Computed values

| Formula | Space group | Method | Remark | Enthalpy of formation [eV per atom] | experiment |
|---|---|---|---|---|---|
| hexagonal Cu2 Ti1 | P6/mmm | rMS-RPBEl | - | -0.12 | - |
| orthorhombic In2 O3 | Pnma | r²SCAN | - | -1.63 | In2 O3 (Ia-3): formation enthalpy = -221.3 kcal/mol (298 K) |
| orthorhombic B8 Ca1 Nb2 Zr1 | Immm | DFT-LDA | doubtful: it includes the strain energy of another functional's geometry | -0.77 | - |
| tetragonal Ge1 Ni1 Pt1 | P4/nmm | r2SCAN+rVV10 | - | -0.38 | - |
| monoclinic Na1 O2 Sb1 | C2/c | optB88-vdW | doubtful: it includes the strain energy of another functional's geometry | -1.60 | - |
| trigonal Mo1 Ta1 W4 | P-3m1 | LAK | - | -0.07 | - |
| trigonal As2 Cu2 Sr1 Zn1 | P-3m1 | GGA-PBEsol | - | -0.42 | - |
| rhombohedral C1 Ge4 Si5 | R3m | SevenNet-l3i5 (machine-learned potential) | - | 0.20 | - |
| tetragonal Mg3 Sc4 Zr1 | P4/mmm | MS-B86bl | - | -0.03 | - |
| cubic Au3 B1 Mg1 | Pm-3m | LAK | - | 0.10 | - |
| Hf2WN | Immm | optB86b-vdW | doubtful: it includes the strain energy of another functional's geometry | -0.67 | - |
| tetragonal Au4 Ca1 Pd2 | I4/mmm | GGA-PBEsol | - | -0.41 | - |
| orthorhombic As4 Ga5 N1 | Imm2 | PET-OMat-S (machine-learned potential) | - | -0.24 | - |
| Sc2AsS | P63/mmc | SCAN | doubtful: it includes the strain energy of another functional's geometry | -1.83 | - |
| trigonal H6 Ir1 Na1 Pb1 | P3m1 | r²SCAN | - | -0.17 | - |
| tetragonal Bi2 N1 O1 Sc4 Zr2 | I4/mmm | optB86b-vdW | - | -1.19 | - |